Task: estimate the hybrid DFT (HSE06) result for In<sub>7</sub>As<sub>5</sub>Sb<sub>2</sub> (space group #160).
Answer: calculated bandgap energy 0.00 eV